slab of Pca2_1 ZrO2(111) in contact on both sides with the N face of short-circuited VN(111) electrodes, tFE = 6 cation layers, B1-VN strained to the FE lattice, abrupt monodomain model, P vs. cubic fluorite
functional: HSE06 band edges on the r2SCAN+rVV10 line-up
remark: this method missed its lab check; the electrode is strained by up to 6.5%; an electrode reconstructed
electron barrier height for polarization directed away from the interface: 1.53 eV
electron barrier Φe at the interface with positive bound polarization charge: 1.89 eV
depth of the valence-band maximum below the electrode Fermi level (P away from the interface): 4.01 eV
EF − EV at the interface that the polarisation points towards: 3.65 eV

gaseous MoCl4(OtBu), name: (tert-butoxo)tetrachloromolybdenum
functional: B2GP-PLYP-D3(BJ)//ωB97X-D3(BJ)
remark: not checked against measurements
first vertical ionization energy: 8.25 eV
adiabatic ionization potential with rearrangement of the cation: 7.67 eV
electron affinity at the fixed neutral geometry: 2.20 eV
EA_ad: 3.21 eV
vertical detachment energy of the anion: 3.54 eV